Simulation summary

1. Zn3SeS2 (P3m1): DFT-HSE06 position of the strongest Raman peak above 50 cm⁻¹ (HSE06) 167 cm⁻¹, HSE06 Raman efficiency of the most intense line above 50 cm⁻¹ 20.4 10⁻⁹ per cm and steradian, total Raman dS/dΩ (HSE06, non-LO modes with ω > 50 cm⁻¹) 41.5 10⁻⁹ per cm and steradian, HSE06 area fraction of the strongest peak in the Raman spectrum 49 %, highest zone-centre vibrational wavenumber from HSE06, excluding the LO shift 332 cm⁻¹
2. CdBeSe2 (Pna2_1): DFT-HSE06 (remark: with a line 66% as strong at 181 cm⁻¹) position of the strongest Raman peak above 50 cm⁻¹ (HSE06) 174 cm⁻¹
3. Mg2ZnSeS2 (Cmc21): DFT-HSE06 (remark: with a line 98% as strong at 278 cm⁻¹) position of the strongest Raman peak above 50 cm⁻¹ (HSE06) 175 cm⁻¹